Simulation summary

Crystal, Space group, Method, Result
Mg2Pd2Au3, C2/m, r²SCAN, magnitude of e²qQ/h at the Pd site 62.7 MHz; frequency of the uppermost Pd NQR line 18.5 MHz
Mn(O2)F4, P-1, r2SCAN+rVV10, magnitude of e²qQ/h at the O site 7.04 MHz; frequency of the uppermost O NQR line 1.93 MHz
LaNi2Zn9, I4_1/amd, r²SCAN, magnitude of e²qQ/h at the Ni site 9.10 MHz; frequency of the uppermost Ni NQR line 4.55 MHz
Ta2CuZn, P4mm, r²SCAN, magnitude of e²qQ/h at the Zn site 5.92 MHz; frequency of the uppermost Zn NQR line 1.78 MHz
ZnMoF5, P2_1/c, r2SCAN+U, magnitude of e²qQ/h at the Mo site 2.52 MHz; frequency of the uppermost Mo NQR line 0.729 MHz
Na2Mn3Cl8, R-3m, r2SCAN+U, magnitude of e²qQ/h at the Mn site 7.80 MHz; frequency of the uppermost Mn NQR line 2.19 MHz
Na2Sb2(C2O4)F6, C2/c, r²SCAN, magnitude of e²qQ/h at the Sb site 406 MHz; frequency of the uppermost Sb NQR line 121 MHz; EFG V_zz (C) 3.70 ×10²¹ V/m²; quadrupole asymmetry parameter for carbon 0.30
C16H12Cl4N2O2, C2/c, r2SCAN+rVV10, magnitude of e²qQ/h at the N site 1.66 MHz; frequency of the uppermost N NQR line 1.64 MHz
CaMg14CrO16, Pmmm, r2SCAN+U, magnitude of e²qQ/h at the Cr site 34.5 MHz; frequency of the uppermost Cr NQR line 18.5 MHz
Th2ScNi2, P4/mbm, r²SCAN, magnitude of e²qQ/h at the Sc site 2.00 MHz; frequency of the uppermost Sc NQR line 0.429 MHz; EFG V_zz (Ni) 5.40 ×10²¹ V/m²; quadrupole asymmetry parameter for nickel 0.71; magnitude of e²qQ/h at the Ni site 21.2 MHz; frequency of the uppermost Ni NQR line 11.4 MHz
Cu2MnSnSe3S, Cm, r²SCAN, magnitude of e²qQ/h at the Mn site 12.1 MHz; frequency of the uppermost Mn NQR line 3.60 MHz; EFG V_zz (Sn) 1.83 ×10²¹ V/m²; quadrupole asymmetry parameter for tin 0.18; EFG V_zz (S) 10.5 ×10²¹ V/m²; quadrupole asymmetry parameter for sulfur 0.06
Pd2HfIn, P4/mmm, r²SCAN, magnitude of e²qQ/h at the Hf site 621 MHz; frequency of the uppermost Hf NQR line 133 MHz; EFG V_zz (In) -15.8 ×10²¹ V/m²; quadrupole asymmetry parameter for indium 0.00; magnitude of e²qQ/h at the In site 296 MHz; frequency of the uppermost In NQR line 49.3 MHz